compound; space group; system; theory; remark; result
monoclinic hafnium oxide; -; complex formed by a Nb-on-Hf substitution and a Sr-on-Hf substitution (Nb_Hf–Sr_Hf), charge -2, spin 1/2, about C1 symmetry, nucleus: Hf with 7 O at 2.05 to 2.24 Å, 3.39 Å from the atom with the most spin; HSE06; -; "site spin magnetisation (Voronoi-cell integration) 0.005 electrons; integrated d spin density inside the atomic PAW sphere 0.004 electrons"
gas-phase dissociative ionization e⁻ + Zr(SiMe3)(OMe)3 → Zr(OMe)3⁺ + SiMe3 + 2 e⁻; -; -; PBE0-D3(BJ)//ωB97X-D3(BJ); not checked against measurements; thermochemical reaction threshold ΔE(0 K) 8.33 eV
gas-phase dissociative electron attachment e⁻ + CoCp(CO)(thf) → Co(CO)(thf) + Cp⁻; -; thf: tetrahydrofuran; r²SCAN-D4//ωB97X-D3(BJ); "not checked against measurements; a ground state's spin is unsure"; thermochemical reaction threshold ΔE(0 K) 1.20 eV
InGaZnO4; P2/m; Li on Zn's site next to Zn on Ga's site, Ga and Zn ordered in rows, charge -1, spin 1/2, about C1 symmetry, nucleus: In with 6 O at 2.14 to 2.25 Å, 3.11 Å from the atom with the most spin; HSE06; -; "¹¹⁵In nuclear quadrupole coupling constant 193 MHz; η_Q 0.45; site spin magnetisation (Voronoi-cell integration) -0.002 electrons; site-projected net spin of s character (PAW sphere) -0.001 electrons; N_p↑ − N_p↓ in the atom's PAW sphere -0.002 electrons"
C vacancy near the SiO2/4H-SiC(1-100) interface; -; in 4H-SiC, d = 5.6 Å from interface 2, site CN = 4 (Si); HSE06; "one site in one model; this method missed its lab check"; "(-1/-2) charge transition level above the VBM of 4H-SiC 2.77 eV; -1/-2 transition level below the CBM of 4H-SiC 0.37 eV; (-1/-2) charge transition level above the a-SiO2 VBM 5.26 eV; trap level (-1/-2) below E_C of a-SiO2 2.22 eV"
O vacancy near the interface of SiO2 on strain-relaxed Si0.75Ge0.25(001); -; 3.1 Å from interface 1 in a-SiO2, coordinated by 2 Si; HISS; "one site in one model; not converged with the cell's size; the same calculation in HSE06 missed its lab check"; U_eff = E(q+1) + E(q−1) − 2E(q) at q = +1 -1.99 eV
grain-boundary diffusion of H along the Σ11 (113)[1-10] symmetric tilt boundary of fcc Ir; -; -; GGA-PBEsol; the same calculation in r2SCAN missed its lab check; segregation energy, E_seg, with respect to the most stable bulk site in Ir (negative for attraction) -0.38 eV
amorphous InGaZnO_x (In/Ga/Zn molar ratio 2/1/2); -; "Zn atom (bonded to 4 O; 3.26 Å from the defect) at interstitial H (charge +1; as a hydroxyl; nearest metals Zn at 2.5 Å, In at 2.6 Å, In at 2.7 Å, Zn at 2.9 Å and In at 3.1 Å)"; r²SCAN; "such values missed their lab check; a learned potential made the glass"; "⁶⁷Zn quadrupole coupling C_Q (eQV_zz/h) -25.2 MHz; asymmetry parameter η of the electric field gradient tensor 0.27"